When an O atom (bonded to 1 In and 2 Ga; 3.28 Å from the defect) at an O vacancy holding one H (charge -1; as H on metal; the missing O was bonded to 2 Ga and 1 Zn; nearest metals Zn at 1.6 Å, Ga at 1.7 Å, Ga at 1.9 Å, Ga at 3.2 Å and Ga at 3.2 Å) in amorphous indium gallium zinc oxide with an atomic ratio of In:Ga:Zn = 1:4:1 is calculated with DFT-r2SCAN (remark: such values missed their lab check; a learned potential made the glass; metals trap two of the electrons, and in HSE06 such forms are almost never as stable as charge +1), the ¹⁷O quadrupole coupling C_Q (eQV_zz/h) is 5.24 MHz and the EFG tensor asymmetry is 0.64.
When an O atom (bonded to 3 Ga; 3.33 Å from the defect) (the higher in coupling of 2 such) at an O vacancy holding one H (charge +1; as H on metal; the missing O was bonded to 3 Ga; nearest metals Ga at 1.8 Å, Ga at 2.1 Å, Ga at 2.4 Å, Ga at 3.2 Å and Ga at 3.5 Å) in Ga2O3 with an amorphous structure is calculated with HSE06 on r2SCAN geometries (remark: such values missed their lab check; a learned potential made the glass), the ¹⁷O quadrupole coupling C_Q (eQV_zz/h) is 5.11 MHz.
We ran LAK on r2SCAN geometries on an O atom (bonded to 3 In and 1 Ga; to 2 In and 1 Ga without the defect; 3.21 Å from the defect) at an O vacancy (charge 0; the missing O was bonded to 2 In and 1 Ga; nearest metals Ga at 1.7 Å, In at 1.9 Å, In at 2.4 Å, In at 3.0 Å and Ga at 3.1 Å) in amorphous In-Ga oxide (In:Ga = 2:1) (remark: such values missed their lab check; a learned potential made the glass) and found that its ¹⁷O quadrupole coupling C_Q (eQV_zz/h) is 2.99 MHz.
We ran DFT-r2SCAN on an O atom (bonded to 3 In and 1 Zn; 3.87 Å from the defect) at an O vacancy holding one H (charge +1; as H on metal; the missing O was bonded to 1 In and 2 Zn; nearest metals Zn at 1.9 Å, Zn at 2.0 Å, In at 2.1 Å, In at 3.3 Å and Ga at 3.4 Å) in amorphous indium gallium zinc oxide with an atomic ratio of In:Ga:Zn = 3:1:2 (remark: such values missed their lab check; a learned potential made the glass) and found that its ¹⁷O quadrupole coupling C_Q (eQV_zz/h) is -2.81 MHz and its EFG tensor asymmetry is 0.59.
When an O atom (bonded to 3 In at 2.16 to 2.18 Å) in amorphous In-Zn oxide (In:Zn = 5:1) (defect-free, quenched sample 5) is calculated with DFT-r2SCAN (remark: such values missed their lab check; a learned potential made the glass), the ¹⁷O quadrupole coupling C_Q (eQV_zz/h) is 5.30 MHz and the EFG tensor asymmetry is 0.55.
When an O atom (bonded to 4 In at 2.09 to 2.35 Å) (the higher in coupling of 2 such) in amorphous In-Zn mixed oxide with a molar In-to-Zn ratio of 2:1 (quenched, defect-free, sample ID 7) is calculated with HSE06 on r2SCAN geometries (remark: such values missed their lab check; a learned potential made the glass), the ¹⁷O quadrupole coupling C_Q (eQV_zz/h) is 2.43 MHz.
We ran LAK on r2SCAN geometries on an O atom (bonded to 1 Ga and 2 Zn; 2.92 Å from the defect) at an O vacancy holding one H (charge -1; as H on metal; the missing O was bonded to 3 Ga; nearest metals Ga at 1.2 Å, Ga at 1.8 Å, Ga at 2.8 Å, Ga at 2.9 Å and Zn at 3.5 Å) in amorphous Ga-Zn oxide (Ga:Zn = 2:1) (remark: such values missed their lab check; a learned potential made the glass; metals trap two of the electrons) and found that its ¹⁷O quadrupole coupling C_Q (eQV_zz/h) is 4.01 MHz.
When an O atom (bonded to 1 In and 3 Zn; 3.19 Å from the defect) at an O vacancy holding one H (charge +1; as H on metal; the missing O was bonded to 1 In and 3 Zn; nearest metals Zn at 1.9 Å, Zn at 2.0 Å, In at 2.3 Å, Zn at 2.6 Å and Zn at 3.4 Å) in amorphous In-Zn oxide (In:Zn = 1:2) is calculated with HSE06 on r2SCAN geometries (remark: such values missed their lab check; a learned potential made the glass), the ¹⁷O quadrupole coupling C_Q (eQV_zz/h) is 4.18 MHz.
When an O atom (bonded to 1 In and 2 Ga; 2.87 Å from the defect) at an O vacancy holding one H (charge +1; as H on metal; the missing O was bonded to 2 Ga and 1 Zn; nearest metals Ga at 1.7 Å, Zn at 2.2 Å, Ga at 2.9 Å, Ga at 3.0 Å and Zn at 3.3 Å) in amorphous In-Ga-Zn oxide (In:Ga:Zn = 1:2:1) is calculated with LAK on r2SCAN geometries (remark: such values missed their lab check; a learned potential made the glass; includes a lasting rearrangement of the glass), the ¹⁷O quadrupole coupling C_Q (eQV_zz/h) is 4.69 MHz.
When an O atom (bonded to 2 Ga and 1 Zn; 3.10 Å from the defect) at interstitial H (charge -1; as H on metal; nearest metals Ga at 1.6 Å, Zn at 2.2 Å, Zn at 2.8 Å, Ga at 2.9 Å and Ga at 3.0 Å) in amorphous Ga-Zn oxide (Ga:Zn = 5:1) is calculated with LAK on r2SCAN geometries (remark: such values missed their lab check; a learned potential made the glass; usually not the lowest form at this charge), the ¹⁷O quadrupole coupling C_Q (eQV_zz/h) is 5.46 MHz.
When an O atom (bonded to 2 Ga and 2 Zn at 1.89 to 2.28 Å) (the lower in coupling of 2 such) in amorphous Ga-Zn mixed oxide with a molar Ga-to-Zn ratio of 1:1 (quenched, defect-free, sample ID 4) is calculated with HSE06 on r2SCAN geometries (remark: such values missed their lab check; a learned potential made the glass; the sign means little, as η is near 1), the ¹⁷O quadrupole coupling C_Q (eQV_zz/h) is 3.12 MHz.
We ran HSE06 on r2SCAN geometries on an O atom (bonded to 3 Ga at 1.80 to 1.93 Å) in amorphous In-Ga mixed oxide with a molar In-to-Ga ratio of 1:5 (quenched, defect-free, sample ID 7) (remark: such values missed their lab check; a learned potential made the glass) and found that its ¹⁷O quadrupole coupling C_Q (eQV_zz/h) is 5.80 MHz.
We ran HSE06 on r2SCAN geometries on an O atom (bonded to 2 In and 2 Ga; 2.75 Å from the defect) at an O vacancy (charge 0; the missing O was bonded to 1 In and 2 Ga; nearest metals Ga at 1.5 Å, In at 1.9 Å, Ga at 2.2 Å, Ga at 3.4 Å and Ga at 3.5 Å) in amorphous indium gallium zinc oxide with an atomic ratio of In:Ga:Zn = 3:2:1 (remark: such values missed their lab check; a learned potential made the glass) and found that its ¹⁷O quadrupole coupling C_Q (eQV_zz/h) is 3.33 MHz.
We ran HSE06 on r2SCAN geometries on an O atom (bonded to 3 In; to 4 In without the defect; 3.79 Å from the defect) at interstitial H (charge +1; as a hydroxyl; nearest metals In at 2.6 Å, In at 2.6 Å, Zn at 2.7 Å, Zn at 2.7 Å and In at 3.0 Å) in amorphous indium gallium zinc oxide with an atomic ratio of In:Ga:Zn = 5:1:6 (remark: such values missed their lab check; a learned potential made the glass) and found that its ¹⁷O quadrupole coupling C_Q (eQV_zz/h) is 4.53 MHz.
We ran DFT-r2SCAN on an O atom (bonded to 1 Ga and 2 Zn; 2.62 Å from the defect) at an O vacancy with one H 4.2 Å away (charge -1; as H on metal; the missing O was bonded to 1 Ga and 3 Zn; the metals nearest to the vacant site are Zn at 1.4 Å, Zn at 1.4 Å, Zn at 1.6 Å, Zn at 3.4 Å and Zn at 3.4 Å) in amorphous indium gallium zinc oxide with an atomic ratio of In:Ga:Zn = 1:3:6 (remark: such values missed their lab check; a learned potential made the glass; metals trap two of the electrons, and in HSE06 such forms are almost never as stable as charge +1) and found that its ¹⁷O quadrupole coupling C_Q (eQV_zz/h) is 4.83 MHz and its EFG tensor asymmetry is 0.59.
We ran DFT-r2SCAN on an O atom (bonded to 1 In, 1 Ga and 1 Zn; 3.14 Å from the defect) at an O vacancy with one H 2.6 Å away (charge -1; as H on metal; the missing O was bonded to 3 In; the metals nearest to the vacant site are In at 1.5 Å, In at 2.0 Å, In at 2.3 Å, Ga at 3.1 Å and Zn at 3.2 Å) in amorphous indium gallium zinc oxide with an atomic ratio of In:Ga:Zn = 2:3:1 (remark: such values missed their lab check; a learned potential made the glass; metals trap two of the electrons, and in HSE06 such forms are almost never as stable as charge +1) and found that its ¹⁷O quadrupole coupling C_Q (eQV_zz/h) is 3.28 MHz and its EFG tensor asymmetry is 0.33.